DFT results

With mBJ, we obtain for AlVO₄ (space group No. 63) a calculated minimum direct band gap of 4.003 eV.
With PET-OMat-S (machine-learned potential), we obtain for alpha-Mg₂C₃ (pressure: 3 GPa) a V/N of 12.4 Å³ per atom.
With MACE-MPA-0 (machine-learned potential), we obtain for V2Re2Se5Te3 (space group P3m1) (remark: doubtful: it includes the strain energy of another functional's geometry) an E_f of -0.26 eV/atom.
Calculations on face-centered cubic Pt with DFT-PBEsol yield a bulk modulus B of 293 GPa. As measured, it has a bulk modulus of 278.3 GPa (300 K).